Simulation summary

Calculations on the (11-1) surface of Lu2Ru2Sn (C2/c) with r2SCAN meta-GGA (remark: on (11−1), with the saddle 0.66 eV below the gas) yield a barrier to splitting gaseous N2 in r2SCAN of 0.00 eV.